Simulation summary

gaseous W(CF3)Cl5 (name: pentachloro(trifluoromethyl)tungsten) was studied in binary-encounter-Bethe (BEB) theory on Hartree-Fock orbitals with an ωB97M-V threshold (remark: not checked against measurements; Hartree-Fock's electronic state may differ from DFT's), where its electron-impact TICS at 12 eV equals 0.164 Å², its electron-impact TICS at 15 eV equals 1.45 Å², its electron-impact TICS at 20 eV equals 5.74 Å², its electron-impact TICS at 30 eV equals 12.9 Å², its electron-impact TICS at 50 eV equals 19.5 Å² and its electron-impact TICS at 70 eV equals 21.4 Å².

gaseous Si(OMe)3(OtBu) (name: (tert-butoxy)trimethoxysilane) was studied in binary-encounter-Bethe (BEB) theory on Hartree-Fock orbitals with an ωB97M-V threshold (remark: not checked against measurements), where its electron-impact TICS at 12 eV equals 0.185 Å², its electron-impact TICS at 15 eV equals 1.70 Å², its electron-impact TICS at 20 eV equals 6.70 Å², its electron-impact TICS at 30 eV equals 15.4 Å², its electron-impact TICS at 50 eV equals 23.6 Å² and its electron-impact TICS at 70 eV equals 26.0 Å².

Within binary-encounter-Bethe (BEB) theory on Hartree-Fock orbitals with an ωB97M-V threshold, gaseous BCl3(thf) (name: trichloro(tetrahydrofuran)boron) (remark: not checked against measurements) is found to have an electron-impact TICS at 12 eV of 0.366 Å², an electron-impact TICS at 15 eV of 2.35 Å², an electron-impact TICS at 20 eV of 6.96 Å², an electron-impact TICS at 30 eV of 13.9 Å², an electron-impact TICS at 50 eV of 20.1 Å² and an electron-impact TICS at 70 eV of 21.5 Å².

Within binary-encounter-Bethe (BEB) theory on Hartree-Fock orbitals with an ωB97M-V threshold, gaseous TaCl5(SMe2) (name: pentachloro(dimethyl sulfide)tantalum) (remark: not checked against measurements; Hartree-Fock's electronic state may differ from DFT's) is found to have an electron-impact TICS at 12 eV of 0.344 Å², an electron-impact TICS at 15 eV of 2.82 Å², an electron-impact TICS at 20 eV of 9.42 Å², an electron-impact TICS at 30 eV of 18.5 Å², an electron-impact TICS at 50 eV of 25.9 Å² and an electron-impact TICS at 70 eV of 27.4 Å².

gaseous GaH3(AsH3) (name: (arsine)trihydridogallium) was studied in binary-encounter-Bethe (BEB) theory on Hartree-Fock orbitals with an ωB97M-V threshold (remark: not checked against measurements), where its electron-impact TICS at 12 eV equals 0.625 Å², its electron-impact TICS at 15 eV equals 1.93 Å², its electron-impact TICS at 20 eV equals 4.37 Å², its electron-impact TICS at 30 eV equals 7.32 Å², its electron-impact TICS at 50 eV equals 9.29 Å² and its electron-impact TICS at 70 eV equals 9.44 Å².

gaseous RuF2(OH) (name: difluoro(hydroxo)ruthenium) was studied in binary-encounter-Bethe (BEB) theory on Hartree-Fock orbitals with an ωB97M-V threshold (remark: not checked against measurements; Hartree-Fock's electronic state may differ from DFT's), where its electron-impact TICS at 12 eV equals 0.115 Å², its electron-impact TICS at 15 eV equals 0.405 Å², its electron-impact TICS at 20 eV equals 1.54 Å², its electron-impact TICS at 30 eV equals 4.01 Å², its electron-impact TICS at 50 eV equals 6.50 Å² and its electron-impact TICS at 70 eV equals 7.49 Å².

Within binary-encounter-Bethe (BEB) theory on Hartree-Fock orbitals with an ωB97M-V threshold, gaseous GeMe(OH)3 (name: trihydroxy(methyl)germane) (remark: not checked against measurements) is found to have an electron-impact TICS at 12 eV of 0.0850 Å², an electron-impact TICS at 15 eV of 0.533 Å², an electron-impact TICS at 20 eV of 2.53 Å², an electron-impact TICS at 30 eV of 6.03 Å², an electron-impact TICS at 50 eV of 9.33 Å² and an electron-impact TICS at 70 eV of 10.4 Å².

Within binary-encounter-Bethe (BEB) theory on Hartree-Fock orbitals with an ωB97M-V threshold, gaseous ScCl3(NH3) (name: amminetrichloroscandium) (remark: not checked against measurements; Hartree-Fock's electronic state may differ from DFT's) is found to have an electron-impact TICS at 12 eV of 0.123 Å², an electron-impact TICS at 15 eV of 2.11 Å², an electron-impact TICS at 20 eV of 5.82 Å², an electron-impact TICS at 30 eV of 10.7 Å², an electron-impact TICS at 50 eV of 14.5 Å² and an electron-impact TICS at 70 eV of 15.2 Å².

gaseous SiHMe2Cl (name: chlorodimethylsilane) was studied in binary-encounter-Bethe (BEB) theory on Hartree-Fock orbitals with an ωB97M-V threshold (remark: not checked against measurements), where its electron-impact TICS at 12 eV equals 0.299 Å², its electron-impact TICS at 15 eV equals 1.42 Å², its electron-impact TICS at 20 eV equals 4.41 Å², its electron-impact TICS at 30 eV equals 8.61 Å², its electron-impact TICS at 50 eV equals 11.9 Å² and its electron-impact TICS at 70 eV equals 12.4 Å².

gaseous OsF2 (name: osmium difluoride) was studied in binary-encounter-Bethe (BEB) theory on Hartree-Fock orbitals with an ωB97M-V threshold (remark: not checked against measurements; Hartree-Fock's electronic state may differ from DFT's), where its electron-impact TICS at 12 eV equals 0.103 Å², its electron-impact TICS at 15 eV equals 0.517 Å², its electron-impact TICS at 20 eV equals 1.65 Å², its electron-impact TICS at 30 eV equals 3.76 Å², its electron-impact TICS at 50 eV equals 5.73 Å² and its electron-impact TICS at 70 eV equals 6.45 Å².

Within binary-encounter-Bethe (BEB) theory on Hartree-Fock orbitals with an ωB97M-V threshold, gaseous SiH(OEt)3 (name: triethoxysilane) (remark: not checked against measurements) is found to have an electron-impact TICS at 12 eV of 0.318 Å², an electron-impact TICS at 15 eV of 1.72 Å², an electron-impact TICS at 20 eV of 6.23 Å², an electron-impact TICS at 30 eV of 13.8 Å², an electron-impact TICS at 50 eV of 20.8 Å² and an electron-impact TICS at 70 eV of 22.7 Å².

gaseous TaCl3Br2 (name: dibromotrichlorotantalum) was studied in binary-encounter-Bethe (BEB) theory on Hartree-Fock orbitals with an ωB97M-V threshold (remark: not checked against measurements; Hartree-Fock's electronic state may differ from DFT's), where its electron-impact TICS at 12 eV equals 0.201 Å², its electron-impact TICS at 15 eV equals 2.20 Å², its electron-impact TICS at 20 eV equals 7.38 Å², its electron-impact TICS at 30 eV equals 13.9 Å², its electron-impact TICS at 50 eV equals 18.9 Å² and its electron-impact TICS at 70 eV equals 19.7 Å².

gaseous i-C3F7 (name: heptafluoroisopropyl radical) was studied in binary-encounter-Bethe (BEB) theory on Hartree-Fock orbitals with an ωB97M-V threshold (remark: not checked against measurements), where its electron-impact TICS at 12 eV equals 0.0460 Å², its electron-impact TICS at 15 eV equals 0.160 Å², its electron-impact TICS at 20 eV equals 0.548 Å², its electron-impact TICS at 30 eV equals 3.24 Å², its electron-impact TICS at 50 eV equals 7.09 Å² and its electron-impact TICS at 70 eV equals 8.97 Å².

Within binary-encounter-Bethe (BEB) theory on Hartree-Fock orbitals with an ωB97M-V threshold, gaseous InEtCl2 (name: dichloro(ethyl)indium) (remark: not checked against measurements) is found to have an electron-impact TICS at 12 eV of 0.227 Å², an electron-impact TICS at 15 eV of 1.86 Å², an electron-impact TICS at 20 eV of 5.43 Å², an electron-impact TICS at 30 eV of 10.2 Å², an electron-impact TICS at 50 eV of 14.2 Å² and an electron-impact TICS at 70 eV of 15.1 Å².

Within binary-encounter-Bethe (BEB) theory on Hartree-Fock orbitals with an ωB97M-V threshold, gaseous GeCl4(py) (name: tetrachloro(pyridine)germanium) (remark: not checked against measurements) is found to have an electron-impact TICS at 12 eV of 0.362 Å², an electron-impact TICS at 15 eV of 2.94 Å², an electron-impact TICS at 20 eV of 8.76 Å², an electron-impact TICS at 30 eV of 17.2 Å², an electron-impact TICS at 50 eV of 24.5 Å² and an electron-impact TICS at 70 eV of 26.0 Å².

gaseous SrF2 (name: strontium difluoride) was studied in binary-encounter-Bethe (BEB) theory on Hartree-Fock orbitals with an ωB97M-V threshold (remark: not checked against measurements), where its electron-impact TICS at 12 eV equals 0.0874 Å², its electron-impact TICS at 15 eV equals 0.678 Å², its electron-impact TICS at 20 eV equals 1.89 Å², its electron-impact TICS at 30 eV equals 3.52 Å², its electron-impact TICS at 50 eV equals 5.00 Å² and its electron-impact TICS at 70 eV equals 5.51 Å².

gaseous AuCl2 (name: gold dichloride) was studied in binary-encounter-Bethe (BEB) theory on Hartree-Fock orbitals with an ωB97M-V threshold (remark: not checked against measurements; Hartree-Fock's electronic state may differ from DFT's), where its electron-impact TICS at 12 eV equals 0.138 Å², its electron-impact TICS at 15 eV equals 1.17 Å², its electron-impact TICS at 20 eV equals 3.59 Å², its electron-impact TICS at 30 eV equals 7.10 Å², its electron-impact TICS at 50 eV equals 10.0 Å² and its electron-impact TICS at 70 eV equals 10.7 Å².

Within binary-encounter-Bethe (BEB) theory on Hartree-Fock orbitals with an ωB97M-V threshold, gaseous SiH3(CH2tBu) (name: (neopentyl)silane) (remark: not checked against measurements) is found to have an electron-impact TICS at 12 eV of 0.196 Å², an electron-impact TICS at 15 eV of 1.66 Å², an electron-impact TICS at 20 eV of 5.61 Å², an electron-impact TICS at 30 eV of 11.6 Å², an electron-impact TICS at 50 eV of 16.3 Å² and an electron-impact TICS at 70 eV of 17.3 Å².

gaseous ZrH4 (name: zirconium tetrahydride) was studied in binary-encounter-Bethe (BEB) theory on Hartree-Fock orbitals with an ωB97M-V threshold (remark: not checked against measurements; Hartree-Fock's electronic state may differ from DFT's), where its electron-impact TICS at 12 eV equals 0.411 Å², its electron-impact TICS at 15 eV equals 1.91 Å², its electron-impact TICS at 20 eV equals 3.92 Å², its electron-impact TICS at 30 eV equals 5.99 Å², its electron-impact TICS at 50 eV equals 7.04 Å² and its electron-impact TICS at 70 eV equals 7.03 Å².

Within binary-encounter-Bethe (BEB) theory on Hartree-Fock orbitals with an ωB97M-V threshold, gaseous FeCl2 (name: iron dichloride) (remark: not checked against measurements; Hartree-Fock's electronic state may differ from DFT's) is found to have an electron-impact TICS at 12 eV of 0.171 Å², an electron-impact TICS at 15 eV of 1.38 Å², an electron-impact TICS at 20 eV of 3.71 Å², an electron-impact TICS at 30 eV of 6.65 Å², an electron-impact TICS at 50 eV of 8.98 Å² and an electron-impact TICS at 70 eV of 9.41 Å².

Within binary-encounter-Bethe (BEB) theory on Hartree-Fock orbitals with an ωB97M-V threshold, gaseous SnCl4(NCMe) (name: (acetonitrile)tetrachlorotin) (remark: not checked against measurements) is found to have an electron-impact TICS at 12 eV of 0.258 Å², an electron-impact TICS at 15 eV of 2.46 Å², an electron-impact TICS at 20 eV of 7.49 Å², an electron-impact TICS at 30 eV of 14.5 Å², an electron-impact TICS at 50 eV of 20.2 Å² and an electron-impact TICS at 70 eV of 21.3 Å².

Within binary-encounter-Bethe (BEB) theory on Hartree-Fock orbitals with an ωB97M-V threshold, gaseous BEtCl2 (name: dichloro(ethyl)borane) (remark: not checked against measurements) is found to have an electron-impact TICS at 12 eV of 0.169 Å², an electron-impact TICS at 15 eV of 1.32 Å², an electron-impact TICS at 20 eV of 4.37 Å², an electron-impact TICS at 30 eV of 8.80 Å², an electron-impact TICS at 50 eV of 12.5 Å² and an electron-impact TICS at 70 eV of 13.2 Å².

gaseous PtO(OH) (name: hydroxooxoplatinum) was studied in binary-encounter-Bethe (BEB) theory on Hartree-Fock orbitals with an ωB97M-V threshold (remark: not checked against measurements; its ionization threshold is unsure; Hartree-Fock's electronic state may differ from DFT's), where its electron-impact TICS at 12 eV equals 0.104 Å², its electron-impact TICS at 15 eV equals 0.730 Å², its electron-impact TICS at 20 eV equals 2.29 Å², its electron-impact TICS at 30 eV equals 4.83 Å², its electron-impact TICS at 50 eV equals 7.16 Å² and its electron-impact TICS at 70 eV equals 7.92 Å².

Within binary-encounter-Bethe (BEB) theory on Hartree-Fock orbitals with an ωB97M-V threshold, gaseous C2F5 (name: pentafluoroethyl radical) (remark: not checked against measurements) is found to have an electron-impact TICS at 12 eV of 0.0529 Å², an electron-impact TICS at 15 eV of 0.163 Å², an electron-impact TICS at 20 eV of 0.463 Å², an electron-impact TICS at 30 eV of 2.40 Å², an electron-impact TICS at 50 eV of 5.12 Å² and an electron-impact TICS at 70 eV of 6.44 Å².

gaseous MnOF (name: fluorooxomanganese) was studied in binary-encounter-Bethe (BEB) theory on Hartree-Fock orbitals with an ωB97M-V threshold (remark: not checked against measurements; its ionization threshold is unsure; Hartree-Fock's electronic state may differ from DFT's; spin-contaminated), where its electron-impact TICS at 12 eV equals 0.0862 Å², its electron-impact TICS at 15 eV equals 0.307 Å², its electron-impact TICS at 20 eV equals 1.18 Å², its electron-impact TICS at 30 eV equals 2.76 Å², its electron-impact TICS at 50 eV equals 4.39 Å² and its electron-impact TICS at 70 eV equals 5.05 Å².

Within binary-encounter-Bethe (BEB) theory on Hartree-Fock orbitals with an ωB97M-V threshold, gaseous AlCl3(CO) (name: carbonyltrichloroaluminium) (remark: not checked against measurements) is found to have an electron-impact TICS at 12 eV of 0.0610 Å², an electron-impact TICS at 15 eV of 1.31 Å², an electron-impact TICS at 20 eV of 4.52 Å², an electron-impact TICS at 30 eV of 9.10 Å², an electron-impact TICS at 50 eV of 12.9 Å² and an electron-impact TICS at 70 eV of 13.7 Å².

gaseous GaF2 (name: gallium difluoride) was studied in binary-encounter-Bethe (BEB) theory on Hartree-Fock orbitals with an ωB97M-V threshold (remark: not checked against measurements), where its electron-impact TICS at 12 eV equals 0.0829 Å², its electron-impact TICS at 15 eV equals 0.245 Å², its electron-impact TICS at 20 eV equals 0.830 Å², its electron-impact TICS at 30 eV equals 2.17 Å², its electron-impact TICS at 50 eV equals 3.62 Å² and its electron-impact TICS at 70 eV equals 4.27 Å².

gaseous RhOBr2 (name: dibromooxorhodium) was studied in binary-encounter-Bethe (BEB) theory on Hartree-Fock orbitals with an ωB97M-V threshold (remark: not checked against measurements; Hartree-Fock's electronic state may differ from DFT's), where its electron-impact TICS at 12 eV equals 0.287 Å², its electron-impact TICS at 15 eV equals 1.93 Å², its electron-impact TICS at 20 eV equals 4.83 Å², its electron-impact TICS at 30 eV equals 8.75 Å², its electron-impact TICS at 50 eV equals 11.9 Å² and its electron-impact TICS at 70 eV equals 12.6 Å².

gaseous SiCl3(OH) (name: trichloro(hydroxy)silane) was studied in binary-encounter-Bethe (BEB) theory on Hartree-Fock orbitals with an ωB97M-V threshold (remark: not checked against measurements), where its electron-impact TICS at 12 eV equals 0.0228 Å², its electron-impact TICS at 15 eV equals 0.910 Å², its electron-impact TICS at 20 eV equals 3.78 Å², its electron-impact TICS at 30 eV equals 8.03 Å², its electron-impact TICS at 50 eV equals 11.7 Å² and its electron-impact TICS at 70 eV equals 12.6 Å².

Within binary-encounter-Bethe (BEB) theory on Hartree-Fock orbitals with an ωB97M-V threshold, gaseous RuF3(NH2) (name: amidotrifluororuthenium) (remark: not checked against measurements; its ionization threshold is unsure; Hartree-Fock's electronic state may differ from DFT's; a ground state's spin is unsure) is found to have an electron-impact TICS at 12 eV of 0.0548 Å², an electron-impact TICS at 15 eV of 0.218 Å², an electron-impact TICS at 20 eV of 1.39 Å², an electron-impact TICS at 30 eV of 4.22 Å², an electron-impact TICS at 50 eV of 7.24 Å² and an electron-impact TICS at 70 eV of 8.49 Å².

Within binary-encounter-Bethe (BEB) theory on Hartree-Fock orbitals with an ωB97M-V threshold, gaseous [LiCl]2 (name: lithium chloride dimer) (remark: not checked against measurements) is found to have an electron-impact TICS at 12 eV of 0.273 Å², an electron-impact TICS at 15 eV of 2.18 Å², an electron-impact TICS at 20 eV of 4.86 Å², an electron-impact TICS at 30 eV of 7.82 Å², an electron-impact TICS at 50 eV of 9.79 Å² and an electron-impact TICS at 70 eV of 9.88 Å².

Within binary-encounter-Bethe (BEB) theory on Hartree-Fock orbitals with an ωB97M-V threshold, gaseous GeF4(NMe3) (name: tetrafluoro(trimethylamine)germanium) (remark: not checked against measurements) is found to have an electron-impact TICS at 12 eV of 0.0402 Å², an electron-impact TICS at 15 eV of 0.271 Å², an electron-impact TICS at 20 eV of 2.27 Å², an electron-impact TICS at 30 eV of 7.27 Å², an electron-impact TICS at 50 eV of 12.5 Å² and an electron-impact TICS at 70 eV of 14.5 Å².